First-principles data

Crystal	Case	Method	Remark	Result
two H trapped at one O vacancy in amorphous Ga2O3	avg. over sites	DD-PBE0 + transition-state theory with r2SCAN prefactors	a learned potential made the glass; not checked against measurements	log10 hop frequency per second over the lowest barrier taking two H bonded to metals to one H bonded to a metal plus a hydroxyl, charge 0, 100 °C -4.2; log10 hop frequency per second over the lowest barrier taking two H bonded to metals to one H bonded to a metal plus a hydroxyl, charge 0, 250 °C 0.8; log10 hop frequency per second over the lowest barrier taking two H bonded to metals to one H bonded to a metal plus a hydroxyl, charge 0, 400 °C 3.6
an interstitial N2 molecule in amorphous In-Ga-Zn oxide (In:Ga:Zn = 3:1:1)	mean over sites beside voids	HSE06 (relaxed in HSE06) + transition-state theory with r2SCAN prefactors	a learned potential made the glass; not checked against measurements; a lower hop is often missed; one hop doesn't show how mobile it is	log10 of the lowest-barrier hop rate per second for N2 migration, charge 0, at 100 °C -17.9; log10 of the lowest-barrier hop rate per second for N2 migration, charge 0, at 250 °C -9.3; log10 of the lowest-barrier hop rate per second for N2 migration, charge 0, at 400 °C -4.5
an O vacancy in amorphous In-Zn oxide (In:Zn = 1:1)	mean over sites	HISS + transition-state theory with r2SCAN prefactors	a learned potential made the glass; not checked against measurements; only 8 of 28 sites gave a value; in r2SCAN it would probably ionise first at most sites; a larger cell would probably lower r2SCAN's barrier at most sites	log10(rate/s⁻¹) at T = 100 °C, vacancy migration by the lowest-barrier single hop, charge 0 -14.5; log10(rate/s⁻¹) at T = 250 °C, vacancy migration by the lowest-barrier single hop, charge 0 -6.4; log10(rate/s⁻¹) at T = 400 °C, vacancy migration by the lowest-barrier single hop, charge 0 -2.0
H_i in a-In-Si-O (In:Si = 14:1)	avg. over sites	HISS + transition-state theory with r2SCAN prefactors	a learned potential made the glass; not checked against measurements; in r2SCAN it would probably ionise first at some sites	log10 hopping rate [s⁻¹], easiest (lowest-E_a) H hop among metals, charge -1, 100 °C 1.6; log10 hopping rate [s⁻¹], easiest (lowest-E_a) H hop among metals, charge -1, 250 °C 4.9; log10 hopping rate [s⁻¹], easiest (lowest-E_a) H hop among metals, charge -1, 400 °C 6.8
interstitial oxygen in amorphous indium gallium zinc oxide (In:Ga:Zn = 1:4:1)	avg. over sites	DD-PBE0 + transition-state theory with r2SCAN prefactors	a learned potential made the glass; not checked against measurements; it may sooner change its charge at most sites; a lower hop is often missed	lg of the lowest-barrier O-O bond exchange rate to another O pair in s⁻¹, charge 0, at 100 °C -7.1; lg of the lowest-barrier O-O bond exchange rate to another O pair in s⁻¹, charge 0, at 250 °C -1.3; lg of the lowest-barrier O-O bond exchange rate to another O pair in s⁻¹, charge 0, at 400 °C 1.9
F_i in amorphous InGaZnO4	avg. over sites	r2SCAN + transition-state theory	a learned potential made the glass; not checked against measurements; a lower hop is often missed; one hop doesn't show how mobile it is	decimal logarithm of the per-second rate for F hopping to another site over the lowest barrier, charge -1, at 100 °C -1.3; decimal logarithm of the per-second rate for F hopping to another site over the lowest barrier, charge -1, at 250 °C 2.7; decimal logarithm of the per-second rate for F hopping to another site over the lowest barrier, charge -1, at 400 °C 5.0
substitutional F at the O site in a-InGaZnO with In:Ga:Zn = 5:1:6	avg. over sites	DD-PBE0 + transition-state theory with r2SCAN prefactors	a learned potential made the glass; not checked against measurements; a lower hop is often missed; one hop doesn't show how mobile it is	decimal logarithm of the per-second rate for F hopping to another site over the lowest barrier, charge +1, at 100 °C -10.9; decimal logarithm of the per-second rate for F hopping to another site over the lowest barrier, charge +1, at 250 °C -4.2; decimal logarithm of the per-second rate for F hopping to another site over the lowest barrier, charge +1, at 400 °C -0.4
vacant O site in amorphous In–Ga–Zn oxide (In:Ga:Zn = 1:1:2)	avg. over sites	DD-PBE0 + transition-state theory with r2SCAN prefactors	a learned potential made the glass; not checked against measurements; in r2SCAN it would probably ionise first at most sites; a larger cell would probably lower r2SCAN's barrier at most sites	log10(rate/s⁻¹) at T = 400 °C, vacancy migration by the lowest-barrier single hop, charge 0 -0.2